RbZn2AlS4 (I-42m) was studied in mBJ, where its calculated smallest direct gap equals 2.986 eV.

Within LDA, MgSe$_2$Sr (R-3m) is found to have a calculated smallest direct gap of 2.288 eV.

Within GGA-PBEsol, K3Cu3P2 (R-3m) is found to have a calculated smallest direct gap of 1.297 eV.

Within DD-r²SCANH, BSe (boron monoselenide) (R-3m) ((0001) biaxial strain, ε$_∥$ = +1.6%, ε$_⊥$ = 0) (remark: doubtful: a control may not isolate what it is meant to, or may not be quite as described) is found to have a calculated smallest direct gap of 3.841 eV.